Formula & System & Functional & Remark & Mean absolute magnetic moment per atom [Bohr magnetons] & Maximum on-site moment magnitude [Bohr magnetons] \\
\hline
Co$_{65}$W$_{35}$ in amorphous form & MQ structure, ferromagnetic initial magnetization & r²SCAN on PBEsol geometries & not fully relaxed; this functional tends to overestimate metals' moments; a learned potential made the glass & 0.76 & 1.89 \\